Calculated properties

| formula | space group | case | method | result |
|---|---|---|---|---|
| WMoGe2Si2 | P4mm | (110) surface, 9.3 Å film | LDA | mean density of states in a window of roughly ±0.2 eV centred on E_F 0.623 states/eV per atom |
| W3MoSi8 | Cmmm | (010) surface, 11.8 Å film | vdW-DF-cx | mean density of states in a window of roughly ±0.2 eV centred on E_F 0.463 states/eV per atom |
| CuAl | - | (10-10)-cut slab, about 7 Å thick ({211} on the underlying cubic axes) | r2SCAN | mean density of states in a window of roughly ±0.2 eV centred on E_F 0.259 states/eV per atom |
| CrPI | R3m | 2D form, 1 layer | rev-vdW-DF2 | mean density of states in a window of roughly ±0.2 eV centred on E_F 0.646 states/eV per atom; spin polarization around the Fermi energy 99.17 %; maximum spin magnetic moment on a single atom 2.298 Bohr magnetons |
| (010)-oriented PtSeTe surface | Cm | 5.9 Å film | PBEsol | mean density of states in a window of roughly ±0.2 eV centred on E_F 0.432 states/eV per atom |
| TiTaRu2 | P4/mmm | (110) surface, 6.5 Å film | r²SCAN+rVV10 | mean density of states in a window of roughly ±0.2 eV centred on E_F 0.743 states/eV per atom |
| TaZrHfS6 | Cm | 2D form, 2 layers | PBEsol | mean density of states in a window of roughly ±0.2 eV centred on E_F 0.308 states/eV per atom |
| metallic silver | - | (001)-cut slab, about 10 Å thick | WC | mean density of states in a window of roughly ±0.2 eV centred on E_F 0.256 states/eV per atom |